{"compound": "bare monoclinic ZrO2(-111)", "system": "surface Zr atom (bonded to 6 O, and to Cl of the adsorbate; 1.3 Å below the adsorbate-free surface's top heavy atom; one of 4 alike) beside reacted SiHCl3 (split into Cl2HSi (on O and Zr) and Cl (on Zr)), coverage 0.75 per nm²", "method": "PBEsol ΔSCF on r²SCAN+rVV10 geometries", "remark": "its lab check passed, but had no case like this; its calibration, in a metal, may not carry over; other products may be lower; less sure for a transition metal in a compound", "core-level Zr 3d5/2 binding energy (from the vacuum level of the adsorbate-free surface, calibrated to one measured line) [eV]": 186.50}
{"compound": "SiIN(CH3)2 adsorbed on Si-terminated tetragonal WSi2(112)", "method": "rev-vdW-DF2", "remark": "some starts fell apart, so it may be short-lived", "net Bader charge on the adsorbate [e]": -0.34, "work function change on adsorption (one adsorbate per 1.24 nm²) [eV]": -0.65, "highest harmonic wavenumber of the adsorbate [cm-1]": 3028}
{"compound": "Al(CH3)3F adsorbate on W(110)", "method": "rev-vdW-DF2", "remark": "a pose with a barely broken bond is lower; some starts fell apart, so it may be short-lived", "shortest bond from adsorbate Al to surface W [Å]": 3.06, "shortest bond from adsorbate C to surface W [Å]": 2.40, "shortest bond from adsorbate H to surface W [Å]": 2.10, "shortest bond from adsorbate F to surface W [Å]": 2.15, "longest Al-C bond length within the adsorbate [Å]": 2.05, "C-H bond length within the adsorbate [Å]": 1.14}
{"compound": "isolated H⁰–Ar⁰ atom pair", "system": "lowest electronic state found, spin-unrestricted", "method": "scalar-relativistic r²SCAN", "expectation value of S² (0.05 Å apart)": 0.75, "expectation value of S² (0.07 Å apart)": 0.75, "expectation value of S² (0.1 Å apart)": 0.75, "expectation value of S² (0.125 Å apart)": 0.75, "expectation value of S² (0.15 Å apart)": 0.75, "expectation value of S² (0.2 Å apart)": 0.75}
{"compound": "non-crystalline In–Ga–Zn oxide with [In]:[Ga]:[Zn] = 2:1:2", "system": "O atom (bonded to 3 In and 1 Zn; 3.77 Å from the defect) at interstitial H (charge -1; as a hydroxyl; nearest metals In at 2.6 Å, In at 2.6 Å, Zn at 2.7 Å, Zn at 2.8 Å and Zn at 3.0 Å)", "method": "r2SCAN", "remark": "such values missed their lab check; a learned potential made the glass; it may ionize in a larger cell; metals trap two of the electrons, and in HSE06 such forms are almost never as stable as charge +1; includes a lasting rearrangement of the glass", "quadrupole coupling C_Q of ¹⁷O [MHz]": -1.96, "field-gradient asymmetry η": 0.33}
{"compound": "Ta (tantalum)", "space_group": "Im-3m", "system": "C hopping between interstitial positions, path: the lowest for long-range travel", "method": "r2SCAN", "migration barrier [eV]": 1.60}
{"compound": "Mo(110) surface with a 1/2 ML (2×1) oxygen overlayer in threefold sites", "system": "surface Mo atom (bonded to O and 10 Mo, and to Zn of the adsorbate; 1.2 Å below the adsorbate-free surface's top heavy atom) beside intact adsorbed ZnEt2, coverage 0.89 per nm²", "method": "PBEsol ΔSCF on r²SCAN+rVV10 geometries", "remark": "its lab check passed, but had no case like this; at best metastable, as a reacted form is lower", "core-level Mo 3d5/2 binding energy (from the Fermi level, calibrated to one measured line) [eV]": 227.91, "core-level Mo 3d5/2 binding-energy shift (relative to the substrate's own line) [eV]": 0.01}
{"compound": "dried amorphous SiO2, with strained, exposed Si and 1.4 free OH per nm²", "system": "In atom (in C2H6In; bonded to 2 C, and to O of the surface) of reacted InMe3 (split into C2H6In (on O) and CH3 (on Si)), coverage 0.69 per nm²", "method": "r²SCAN ΔSCF on r²SCAN+rVV10 geometries", "remark": "not checked against measurements; one small patch, and a learned potential made the glass; the surface is metastable, as it has a lower form; other products may be lower", "core-level In 3d5/2 binding-energy shift (relative to In bonded to 3 C in gaseous InMe3) [eV]": 0.57, "initial-state part of the In 3d5/2 shift (relative to In bonded to 3 C in gaseous InMe3) [eV]": 1.22, "final-state (screening) part of the In 3d5/2 shift (relative to In bonded to 3 C in gaseous InMe3) [eV]": -0.65}
{"compound": "vitreous AlN", "system": "one Kr atom, at one cell's bottleneck, in a ring of 5 Al and 5 N atoms, centred 1.48 Å from the nearest atom of the undisturbed glass, closest contact Kr to Al 2.50 Å, at the transition state", "method": "r²SCAN+rVV10", "remark": "a learned potential made the glass; bonds of the glass change; a lower path may be missing", "harmonic wavenumber of the guest with the glass held still (highest mode) [cm-1]": 240, "harmonic wavenumber of the guest with the glass held still (2nd highest mode) [cm-1]": 180}
{"compound": "α-AlF3(01-12) at its fivefold-coordinated site", "system": "top Al atom (originally bonded to 5 F) carrying 2 Br (the surface has 2 F fewer), 1.92 nm² cell", "method": "r²SCAN+rVV10", "remark": "a state may be metastable", "Bader charge of the Al atom [e]": 2.60, "total Bader charge of the ligands [e]": -1.50, "outward displacement of the Al atom [Å]": 0.18, "length of the Al atom's shortest bond to the surface [Å]": 1.75, "number of the Al atom's remaining bonds to the surface": 4}
{"compound": "free-standing (110) slab of monoclinic (P21/c) HfO2 with 8 cation layers", "system": "at +1.5% biaxial strain, bare", "method": "r²SCAN+rVV10", "remark": "not checked against measurements; the k-mesh can miss a band edge", "electron affinity (from the bulk band edge, mean of both faces) [eV]": 1.63}
{"compound": "(110) face of silicon capped with hydrogen atoms", "system": "reaction SiCl4(g) + H* → SiCl3* + HCl(g) (exchange with a surface group; the two bonds swap partners) at a surface Si atom, 1.25 nm² cell", "method": "ωB97M-V//r²SCAN+rVV10 with a CCSD(T) cluster correction", "remark": "not checked against measurements", "adsorption energy before reaction (negative if bound) [eV]": -0.34, "reaction energy (from the separated reactants to the separated products) [eV]": 0.68, "reaction energy (from the separated reactants to the adsorbed products, before desorption) [eV]": 0.46, "desorption energy of the gaseous product [eV]": 0.22}